Task: estimate the PBE result for the monoclinic Fe3Se4(010) surface (space group C2/m) (6.8 Å film).
Answer: vacuum work function 4.93 eV

Q: What does AM05 give for the N_O defect (site 2 of 3) in moganite (SiO2) (8.33% N)?
A: The net spin magnetisation per cell is 1 μB and the largest local spin magnetic moment μ_spin is 0.702 μB.

Task: estimate the PBEsol result for Al3Ga2ScN6 (space group Cm).
Answer: K0 184 GPa

In the lab, Al2O3 (phase not stated) shows an electron affinity of 1.92 eV.
Q: What does LDA give for the Al2O3(11-20) surface (space group R-3) (9.7 Å film)?
A: The electron affinity (EA) is 4.17 eV.

Q: What does PET-OMat-S (machine-learned potential) give for the ordered In0.4Ga0.4Al0.2As(010) surface (space group Cm) (8.2 Å film)?
A: The surface energy σ is 0.51 J/m2.

Q: What does PBE give for the neutral Si_Sn defect in ordered Sn0.125Si0.875 (space group P-43m) (32-atom cell)?
A: The mean outward NN displacement Δr around the defect is -0.171 Å and the maximum change in position of a host atom is 0.171 Å.

Q: What does PBEsol give for ScBiSb2Se2Te4 (space group Pm) (remark: doubtful: it includes the strain energy of another functional's geometry)?
A: The ΔHf is -0.46 eV atom⁻¹.

Q: What does GFN1-xTB (tight binding) give for the neutral V_Ge defect (next to 4 Ge) in ordered Sn0.125Ge0.875 (space group P-43m) (32-atom cell)?
A: The DOS near EF (about ±0.4 eV) is 0.305 states/eV per atom.

Q: What does PBEsol give for ZnHfO3 (space group R3c)?
A: The electron effective mass is 0.39 m_0.

Task: estimate the PBEsol result for the neutral V_Si defect in SrSiN2 (space group P2_1/c) (32-atom cell).
Answer: net spin magnetisation per cell 3.953 μB and largest local spin magnetic moment μ_spin 0.508 μB

Task: estimate the PBE0 result for ZnSiN2 (space group R3m).
Answer: calculated largest eigenvalue gap in the neighborhood of the Fermi level 2.714 eV and calculated HOMO-LUMO energy gap ΔEHL 2.714 eV

Q: What does r²SCANh give for ordered Sn0.125Ge0.125Si0.75 (space group Cm)?
A: The calculated bandgap is 1.01 eV.